According to transition-state theory on optB88-vdW//r2SCAN+rVV10, the reaction C4H11O3Si* + H* → Si(nBu)(OH)3 at a full inhibitor layer of butyltrihydroxysilane (bound by Si(nBu)(OH)3 + OH* → SiC4H11O3* + H2O; 4.2 per nm²) on a-HfO₂ (6.7 OH/nm²) (1.19 nm² of surface per supercell) (remark: r2SCAN+rVV10 missed its lab check on layers' densities and losses; one patch of a glass that a learned potential made; the reference surface relaxed to a lower form) has an activation energy of the forward reaction from the local Arrhenius slope at 250 °C of 0.70 eV, a common logarithm of the forward-reaction rate coefficient in s⁻¹ at 250 °C of 6.5, a log10 kr (reverse reaction, kr in s⁻¹) at 250 °C of 8.5, an Arrhenius activation energy of the gaseous product's desorption step, 250 °C of 2.20 eV and a log10 of the rate coefficient for desorption of the gaseous product in s⁻¹ at 250 °C of 0.2. According to RPBE//r2SCAN+rVV10, H2 adsorbed on a full inhibitor layer of butylamine (bound by BuNH2 → C4H10N* + ½ H2; 5.6 per nm²) on bare TiN(100) slab (1.78 nm² of surface per supercell) (remark: r2SCAN+rVV10 missed its lab check on layers' densities and losses) has a ΔE_ads for the molecularly adsorbed state (negative = stable) of 0.23 eV. At the transition-state theory on optB88-vdW//r2SCAN+rVV10 level, the reaction HfCp(NMe2)3 → Hf(C5H5)(NMe2)2* + NMe2* (HfCp(NMe2)3 = (cyclopentadienyl)tris(dimethylamido)hafnium) at a full inhibitor layer of butyltrihydroxysilane (bound by Si(nBu)(OH)3 → SiC4H11O3* + ½ H2; 5.1 per nm²) on clean Ru(0001) (A = 1.57 nm², P = 10 Pa) (remark: not checked against measurements; a surface atom is drawn up, over an unknown barrier; from a constrained structure, not a true saddle; the final products' energy is unknown; with estimated vibrations) shows a log10 of the net rate per site in s⁻¹ at 150 °C, ignoring competing reactions of -62.5, a log10 of the net rate per site in s⁻¹ at 250 °C, ignoring competing reactions of -51.9 and a log10 of the net rate per site in s⁻¹ at 350 °C, ignoring competing reactions of -44.7. At the optB88-vdW//r2SCAN+rVV10 level, the reaction Mo(MeCp)(CO)2(NO) → Mo(MeCp)(CO)(NO)* + CO (Mo(MeCp)(CO)2(NO) = dicarbonyl(methylcyclopentadienyl)(nitrosyl)molybdenum) at a full inhibitor layer of (dimethylamino)trimethylsilane (bound by SiMe3(NMe2) + H* → SiC3H9* + C2H7N; 2.8 per nm²) on a-SiO₂ (4.1 OH/nm²) (1.45 nm² of surface per supercell) (remark: not checked against measurements; one patch of a glass that a learned potential made; the slab has a lower form) shows an ETS − E(separated reactants) of 1.65 eV, an activation barrier relative to the adsorbed state of 2.42 eV, a shift of the transition-state energy by the inhibitor, inhibited less uninhibited surface, each at its best site of 0.97 eV, an adsorbed-product state energy with respect to the isolated reactants of 1.27 eV and a reaction energy from the separated reactants to the separated products of 1.44 eV.